{"formula": "parallel bilayer of CdI2-type ZnBr2 sliding from AbC AbC to AbC BcA stacking", "case": "stacking listed bottom to top, anions in uppercase", "xc": "r2SCAN+rVV10", "remark": "not checked against measurements; rough, as the fitted sliding curve is poor", "energy barrier for sliding out of AbC AbC stacking [meV per unit cell]": 11.17, "energy barrier per unit area for interlayer sliding away from AbC AbC stacking [meV Å⁻²]": 0.930, "sliding barrier out of AbC BcA stacking [meV per unit cell]": 10.38}
{"formula": "HfO₂(1̄11) (monoclinic, hydroxylated, 2.3 terminal OH nm⁻² + 2.3 bridging OH nm⁻²)", "case": "surface Hf atom (bonded to H and 6 O; 1.6 Å below the adsorbate-free surface's top heavy atom; one of 2 alike) beside the adsorbed product of the step O-H* + SiH3(NSi2H6) → O-SiH3* + disilazane, coverage = 0.76/nm2", "xc": "r2SCAN ΔSCF on r2SCAN+rVV10 geometries", "remark": "its lab check passed, but had no case like this; its calibration, in a metal, may not carry over; the product may have lower forms; less sure for a transition metal in a compound", "E_B(Hf 4f7/2) (adsorbate-free surface E_vac = 0, calibrated to one experimental line) [eV]": 21.27}
{"formula": "adsorbate-free TiN(100)", "case": "ordered monolayer of the thiol C11H22S (R-SH → RS* + ½ H2, R = undec-10-enyl), coverage 3.2 molecules nm⁻², 2 per surface cell", "xc": "r2SCAN+rVV10 on rev-vdW-DF2 geometries", "remark": "not checked against measurements", "monolayer formation energy per molecule from the uncoated substrate and the vapor (negative values favorable) [eV]": -2.18, "bare-substrate work function [eV]": 2.79}
{"formula": "(2×1)-O/W(110) with 1/2 ML of O at 3-fold sites", "case": "reaction Ti(NMe2)4 → Ti(NMe2)3* + NMe2* (dissociative adsorption), 1.13 nm² simulation cell", "xc": "transition-state theory on rev-vdW-DF2//r2SCAN+rVV10", "remark": "r2SCAN+rVV10 missed its lab check on barriers", "log₁₀ of the first-order rate constant for reaction from the adsorbed state, in s⁻¹, at 100 °C": 11.7, "log₁₀ of the first-order rate constant for reaction from the adsorbed state, in s⁻¹, at 200 °C": 12.0, "log₁₀ of the first-order rate constant for reaction from the adsorbed state, in s⁻¹, at 300 °C": 12.2}
{"formula": "(101)-oriented alpha-cristobalite SiO₂ with a silanol number of 4.9 OH/nm2 (all single silanols)", "case": "reaction Y-O-H* + ZnEt2 → Y-O-ZnEt* + C2H6 (next cycle's ligand exchange; following O-H* + YCp3 → O-Y(C5H5)2* + CpH and then O-Y(C5H5)2* + H2O → O-Y(C5H5)(OH)* + CpH and then O-Y(C5H5)(OH)* + H2O → O-Y(OH)2* + CpH; the grafted Y is bonded to three O and one OH of the surface), computational cell spanning 1.63 nm^2", "xc": "transition-state theory on HSE06-D3(BJ)//r2SCAN+rVV10", "remark": "r2SCAN+rVV10 missed its lab check on barriers; a surface group had already gained or lost an atom, unlike in the equation; the reference surface relaxed to a lower form; the starting fragment isn't quite the equation's", "log10 of the reaction rate per free site (s⁻¹) from the gas phase at 1 Torr and 100 °C": -3.8, "log10 of the reaction rate per free site (s⁻¹) from the gas phase at 1 Torr and 200 °C": -2.9, "log10 of the reaction rate per free site (s⁻¹) from the gas phase at 1 Torr and 300 °C": -2.3, "log10 of the reaction rate per free site (s⁻¹) from the gas phase at 1 Torr and 400 °C": -1.9, "log10 of the first-order rate constant in s⁻¹ for barrier crossing from the adsorbed state at 100 °C": -3.3, "log10 of the first-order rate constant in s⁻¹ for barrier crossing from the adsorbed state at 200 °C": 0.3}
{"formula": "Rh(acac)(CO)₂* → Rh(CO)₂* + acac* (acac = acetylacetonate) on Rh(111) with a preadsorbed CO layer of 3.8 per nm²", "case": "1.57 nm² cell, acac: acetylacetonate", "xc": "harmonic transition-state theory on rev-vdW-DF2", "remark": "this method missed its lab check on clean surfaces' barriers; may be too fast, as any rise to the separated fragments isn't counted", "log10 of the forward rate constant in s⁻¹ at 200 °C": 2.3, "log10 of the forward rate constant in s⁻¹ at 300 °C": 4.1, "log10 of the forward rate constant in s⁻¹ at 400 °C": 5.4, "log10(s_r) at 300 °C, with s_r the reactive sticking coefficient without blocking by the layer": 0.0}
{"formula": "Ta(NMe2)5 adsorbed on Ge(100)-(2×1), with one H on each dimer atom", "case": "molecular adsorption, coverage 0.78 nm⁻²", "xc": "RPBE-D3//r2SCAN+rVV10", "remark": "not checked against measurements; at best metastable, as a reacted form is lower in r2SCAN+rVV10", "adsorbate binding energy E_b (more negative = stronger binding) [eV]": -0.77}
{"formula": "rhombohedral LaAlO3", "sg": "R-3c", "case": "Cr on Al's site, net spin 2 μB at charge +1 and 3 μB at charge 0", "xc": "HSE06", "remark": "such energies were too low in their lab check", "vertical luminescence energy for conduction-band electron capture, initial defect charge +1 [eV]": 3.04, "optical ionization energy (vertical) for electron detrapping from charge 0 [eV]": 4.98, "vertical emission energy for radiative hole capture at charge state 0 [eV]": 0.48, "vertical photoionization energy for hole emission from charge state +1 [eV]": 2.43}
{"formula": "the reaction SiIN(CH3)2* → SiN(CH3)2* + I* on Si/Ti-terminated C54-TiSi2(131) (axes a < b < c)", "xc": "rev-vdW-DF2", "Si-I separation at the saddle point for the dissociating bond [angstrom]": 4.64, "net adsorbate charge at the transition state from Bader analysis [e]": -0.82}
{"formula": "thermal ALD of Co on Co(0001) from CoCp(CO)2, then H2O2", "case": "doses: 10 Pa for 2 s then 100 Pa for 10 s, with 5 s purges", "xc": "a mean-field microkinetic model on RPBE//rev-vdW-DF2 (worse than guessing on published processes)", "remark": "this model missed its lab check; the model has no sink for the precursor's carbon, so any that stays limits growth; self-limited growth", "net Co gain per ALD cycle at a substrate temperature of 400 °C [atoms/nm²]": 2.5}
{"formula": "monoclinic zirconia", "sg": "P2₁/c, No. 14", "case": "Hf–Mg defect pair (Hf_Zr–Mg_Zr), charge -1, spin 1/2, about C1 symmetry, nucleus: Zr with 7 O at 2.03 to 2.25 Å, 2.2 Å from the atom with the most spin", "xc": "DD-PBE0 on HSE06 geometries", "remark": "this charge is never the stable one; the isotropic part is numerically unsure by about 3 MHz; the isotropic part lacks core polarization", "isotropic hyperfine parameter a for zirconium-91 [MHz]": 10.8}
{"formula": "corundum (alumina)", "case": "Mn atom occupying an Al lattice site (Mn_Al), charge -1, spin 5/2, about C3 symmetry, nucleus: Al with 6 O at 1.90 to 1.93 Å, 2.76 Å from the atom with the most spin", "xc": "HSE06", "remark": "the isotropic part lacks core polarization", "smallest-magnitude principal component of A(²⁷Al) [MHz]": -1.26, "intermediate-magnitude principal value of the ²⁷Al hyperfine tensor [MHz]": -1.26, "²⁷Al principal hyperfine constant A_ii (largest in magnitude) [MHz]": 1.33}
{"formula": "amorphous In-Ga-O with In:Ga = 1:1", "case": "O atom (bonded to 2 In and 1 Ga; 3.42 Å from the defect) at an O vacancy (charge 0; the missing O was bonded to 3 In and 1 Ga; nearest metals In at 1.6 Å, In at 2.0 Å, Ga at 2.4 Å, In at 2.4 Å and In at 3.7 Å)", "xc": "LAK on r2SCAN geometries", "remark": "such values missed their lab check; a learned potential made the glass", "nuclear quadrupole coupling constant C_Q of ¹⁷O [MHz]": 2.48}
{"formula": "rutile titanium dioxide", "case": "Ga atom occupying a Ti lattice site (Ga_Ti), total magnetic moment 2 μB for q = +1 and 1 μB for q = 0", "xc": "DD-r2SCAN", "remark": "depends on the cell's size", "configuration coordinate displacement ΔQ for the +1/0 transition [amu^½ Å]": 3.19, "ΔR_max between charge states +1 and 0 [angstrom]": 0.23}
{"formula": "amorphous HfO₂ sandwiched between Ti₃AlC(001) electrodes", "case": "O atom (bonded to 2 Hf at 1.91 to 1.99 Å with an angle of 122°; 2.2 Å from the defect's centre; 2.3 Å into the amorphous HfO2 from the electrode's outer plane) at a Ti vacancy (in the electrode's outer plane) in a stack", "xc": "r2SCAN ΔSCF", "remark": "atoms' shifts narrowly missed their lab check; one small model of the interface; the stack's own moments are left out; the oxide's binding energies are probably too high", "O 1s BE (vs. E_F, calibrated to one measured line) [eV]": 530.84}
{"formula": "a Ga vacancy near the interface of HfO2 on GaN(0001)", "case": "4.2 Å into the GaN from interface 2, the N face, (000-1), of GaN against HfO2, at a site bonded to 4 N, Fermi level at the VBM of GaN, against α-Ga", "xc": "HSE06", "remark": "one site in one model; the defect moves or rebonds away from this site; includes a wider rearrangement of the stack; not converged with the cell's size; a hybrid's energy for a metal is a doubtful reference; not checked against measurements", "E_form(q = +4) [eV]": 3.16}
{"formula": "amorphous In-Ga-Zn-O (In:Ga:Zn = 3:2:1)", "case": "Ga atom (bonded to 4 O at 1.83 to 1.87 Å), melt-quench model no. 6, without defects", "xc": "HSE06 on r2SCAN geometries", "remark": "such values missed their lab check; a learned potential made the glass", "⁷¹Ga NMR quadrupolar coupling parameter C_Q [MHz]": -13.1}
{"formula": "Ti2AlN", "sg": "P63/mmc", "case": "Ga migration by the vacancy mechanism, on Al's site, paired with a vacancy of Al", "xc": "PBEsol on r2SCAN geometries", "remark": "the same calculation in r2SCAN missed its lab check; diffusion in real samples may be far faster", "activation energy of diffusion with equilibrium vacancies, referenced to bulk Al [eV]": 3.87}
{"formula": "(110)-oriented aluminum with 4.4 × 10¹⁴ fluorine atoms/cm² added to its bare surface", "case": "recoil ejection of F from the surface, PKA: outermost F with 1 F–Al bond to the surface, direction: outward normal, cell: 0.90 nm², temperature: 0 K", "xc": "r2SCAN molecular dynamics", "remark": "not checked against measurements", "estimated final outward KE of ejected F following a recoil of 8.506 eV [eV]": 0.24, "estimated final outward KE of ejected F following a recoil of 10.17 eV [eV]": 2.24}
{"formula": "Si (silicon)", "sg": "Fd3̄m, No. 227", "case": "Mn_Si at the extrinsic Frank partial, Burgers vector 1/3⟨111⟩, line along ⟨110⟩, fault plane (111), core structure: 5/7 ring, with every atom fourfold, one defect per 15.4 Å of line", "xc": "r²SCAN", "remark": "this method missed its lab check", "defect–dislocation binding energy at E_F = E_V + 0.16 eV, positive for attraction [eV]": 1.78, "defect–dislocation binding energy at E_F = E_V + 0.42 eV, positive for attraction [eV]": 1.85}
{"formula": "GaAs (gallium arsenide)", "sg": "F4̄3m, No. 216", "case": "Mn_Ga substitutional defect in the Ga core of a 60° full dislocation, Burgers vector 1/2⟨110⟩, line along ⟨110⟩, glide plane (111), core structure: glide set, with a 5/7 ring and a single period, one defect per 16.0 Å of line", "xc": "r²SCAN", "remark": "this method missed its lab check in Si", "E_b to the dislocation (q = 0, E_b > 0 attractive) [eV]": 0.58}
{"formula": "AlMo₃", "sg": "Pm3̄n, No. 223", "case": "freestanding nanowire (growth direction [110], diameter 0.64 nm), modeled as a periodic Al₄Mo₁₁ cell of 15 atoms", "xc": "PBEsol on rescaled r2SCAN geometries", "DOS at E_F [states/(eV atom)]": 0.711}
{"formula": "rhombohedral lithium niobate", "sg": "R3c, No. 161", "case": "Pt atom occupying a Nb lattice site (Pt_Nb)", "xc": "DD-RSH-CAM", "remark": "this charge state isn't settled", "nearest-neighbor Pt-O distance (charge state -2) [angstrom]": 2.00, "off-center displacement of Pt (charge state -2) [angstrom]": 0.16, "nearest-neighbor Pt-O distance (charge state -3) [angstrom]": 2.16, "off-center displacement of Pt (charge state -3) [angstrom]": 0.15, "nearest-neighbor Pt-O distance (charge state -5) [angstrom]": 2.00, "off-center displacement of Pt (charge state -5) [angstrom]": 0.15}
{"formula": "AlGa₇As₈", "sg": "F4̄3m, No. 216", "case": "Cr atom occupying a Ga lattice site (Cr_Ga), ordered alloy, Wyckoff position 4a, coordinated by 4 As at an average distance of 2.46 Å", "xc": "r2SCAN with HSE06 band edges", "remark": "this method missed its lab check on levels", "ZPL energy for hole capture by the -1 charge state [eV]": 0.88, "E_rel (h⁺ capture at q = -1) [eV]": 0.09, "spectral width of the emission at room temperature (h⁺ capture, initial q = -1) [eV]": 0.16}
{"formula": "the reaction ZrF2* → ZrF* + F* on Al-terminated D023-ZrAl3(110)", "xc": "optB88-vdW//rev-vdW-DF2", "remark": "this method puts whole depositions too far uphill", "ΔE of reaction with adsorbates at infinite separation [eV]": 0.15}
{"formula": "Cu on Ga's site with added H near the interface of amorphous SiO2 on amorphous InGaZnO4", "case": "2.8 Å into the amorphous InGaZnO4 from interface 1", "xc": "HISS", "remark": "one site in one model; involves a charge at which the stack's own anions bond to each other; not checked against measurements", "defect level (+2/0) above E_V of a-InGaZnO₄ [eV]": 1.36}
{"formula": "Hf-O bond cleavage in the Hf(OH)₃-OZr(OH)₃ cluster model of doped or mixed HfO₂ by H₃PO₄ in aqueous solution", "case": "3 additional explicit water molecules, 1 M etchant, pathway in which the metal first binds the incoming group", "xc": "ωB97M-V/C-PCM//B3LYP-D4", "remark": "this method missed its lab check; the change with temperature is unreliable; the metal has fewer neighbors than in many solids, so may react far more easily than its film; the metal may hold too few waters; ωB97M-V's barriers on metals are below measured ones; forms with a further bridge, which can be much lower, were left out", "lg(k/s⁻¹) per bond from Eyring theory at 80 °C and c(etchant) = 1 mol/L": 1.6, "lg(k/s⁻¹) per bond from Eyring theory at 160 °C and c(etchant) = 1 mol/L": 3.6}
{"formula": "amorphous Ga-Zn-O with Ga:Zn = 2:1", "case": "O atom (bonded to 2 Ga and 1 Zn; 3.32 Å from the defect) at interstitial H (charge +1; as a hydroxyl; nearest metals Ga at 2.5 Å, Zn at 2.6 Å, Ga at 3.2 Å, Zn at 3.3 Å and Ga at 3.3 Å)", "xc": "HSE06 on r2SCAN geometries", "remark": "such values missed their lab check; a learned potential made the glass; includes a lasting rearrangement of the glass", "nuclear quadrupole coupling constant C_Q of ¹⁷O [MHz]": 4.25}
{"formula": "bare (110)-oriented tantalum surface", "case": "Xe atom (no bond to the surface) of reacted XeF2 (split into Xe (with no bond to the surface) and 2 × F (on Ta)), coverage = 0.81/nm2", "xc": "r2SCAN on r2SCAN+rVV10 geometries", "remark": "other products may be lower", "ground-state q_Bader(Xe) [e]": -0.01, "final-state partial charge on Xe from Bader analysis, including the charge of the core hole [e]": 0.81, "gain in QTAIM electron population of the adsorbate due to the core hole (exaggerates the charge transfer)": 0.22}
{"formula": "4H-SiC", "sg": "P63mc", "case": "Be on Si's site next to Ti on Si's site, 4H polytype, charge 0, spin 1, on the hexagonal site of Si and the quasi-cubic site of Si, about Cs symmetry", "xc": "HSE06", "total beryllium spin population [electrons]": 0.12, "total carbon spin population [electrons]": 1.72, "total silicon spin population [electrons]": 0.07, "total titanium spin population [electrons]": 0.10}
{"formula": "SiH₃CH₃* dissociation to CH₃* + SiH₃* on Mo₅Si₃(110)-Si", "xc": "harmonic transition-state theory on rev-vdW-DF2", "remark": "this method missed its lab check on barriers; it probably has a faster way to split", "log10 of the forward rate constant in s⁻¹ at 200 °C": -5.9, "log10 of the forward rate constant in s⁻¹ at 300 °C": -2.7, "log10 of the forward rate constant in s⁻¹ at 400 °C": -0.4, "log10 of the site-normalized backward rate constant in s⁻¹ at unit coverages, 300 °C": -4.1, "reactive sticking coefficient at 300 °C (log10)": -8.5}
{"formula": "wurtzite AlN", "sg": "P63mc", "case": "Ge on Al's site next to Si on Al's site, charge +1, spin 1/2, about Cs symmetry, nucleus: Al with 4 N at 1.88 to 1.90 Å, 6.21 Å from the atom with the most spin, mean of 2 alike", "xc": "r2SCAN on HSE06 geometries", "remark": "this charge is never the stable one", "quadrupole coupling constant C_Q(²⁷Al) [MHz]": 1.84, "site spin magnetisation (Voronoi-cell integration) [electrons]": 0.002}